{"formula": "monoclinic HfO2(-111) ALD starting surface with 2.3 terminal hydroxyls and 2.3 bridging hydroxyls (OH) per nm²", "case": "reaction O-H* + Mn(EtCp)2 → O-Mn(EtCp)* + EtCpH (first ligand exchange), 1.31 nm² slab cell", "xc": "HSE06-D3(BJ)//r²SCAN+rVV10", "remark": "r2SCAN+rVV10 missed its lab check on barriers; a lower path may exist; crowded by its periodic images", "activation barrier (from the adsorbed state) [eV]": 0.62, "reverse barrier (from the adsorbed products) [eV]": 0.55}
{"formula": "the reaction CpH* → (Cp)* + H* on Ir(100)", "xc": "r²SCAN+rVV10//rev-vdW-DF2", "remark": "the same calculation in rev-vdW-DF2 missed its lab check", "activation barrier from the adsorbed reactant [eV]": 0.27, "energy of the transition state relative to the gas-phase reactant [eV]": -3.17}
{"formula": "rearranged form of amorphous SiO2 with F", "case": "recoil ejection of SiF from the surface, kick along the outward normal to the group SiF as a whole, which has 3 Si-O bonds to the surface and whose Si lies 1.22 Å below the highest atom, 1.45 nm² cell at 0 K", "xc": "RPBE on r²SCAN geometries", "remark": "not checked against measurements; a learned potential made the glass", "frozen-atom removal energy (to take neutral SiF far away with every atom frozen) [eV]": 14.89}
{"formula": "m-ZrO2", "case": "Ag_Zr defect, charge +2, spin 1/2, about C1 symmetry, nucleus: O with 3 Zr at 2.07 to 2.13 Å, 2.67 Å from the atom with the most spin", "xc": "r²SCAN on HSE06 geometries", "remark": "a lower, rearranged state exists; the sign means little, as η is near 1", "quadrupole coupling eQVzz/h of ¹⁷O [MHz]": -0.87}
{"formula": "CO2 adsorbed on Si(100)-(2×1), with one F on each dimer atom", "case": "coverage 0.85 per nm², reacted: 1 of its O on 1 Si, its C on 1 Si, inserted into a surface bond, and in the surface 1 Si-Si bond opened", "xc": "RPBE-D3//r²SCAN+rVV10", "remark": "not checked against measurements; other products may be lower", "reactive adsorption energy from the gas (negative if exothermic) [eV]": -0.19}
{"formula": "InGaZnO4 (amorphous, quench rate = 3 K/ps)", "case": "O atom (bonded to 2 In and 1 Zn; to 3 In without the defect; 2.07 Å from the defect) at an O vacancy (charge +2; the missing O was bonded to 2 In, 1 Ga and 1 Zn; nearest metals Zn at 2.3 Å, Ga at 2.3 Å, In at 2.4 Å, In at 2.4 Å and Zn at 3.7 Å)", "xc": "LAK on r²SCAN geometries", "remark": "such values missed their lab check; a learned potential made the glass", "quadrupole coupling C_Q of ¹⁷O [MHz]": 4.35}